When P1 Y5 in R-3m is calculated with DFT-r2SCAN, the bulk modulus K is 43 GPa. We ran LDA (VWN) on Ag1 Au1 In1 Pd2 in R3m and found that its N(E) within ~0.2 eV of E_F is 0.435 states/eV per atom. When Pb4 S1 Se2 Te1 in C2/m is calculated with DFT-r2SCAN, the minimum first-shell distance around S is 3.029 Å and the distance from S to its farthest first-shell neighbor is 3.066 Å. We ran DFT-r2SCAN on Ag2 Rb2 Se4 Zr1 in C222 (pressure: 4 GPa) and found that its volume is 26.9 Å3/atom.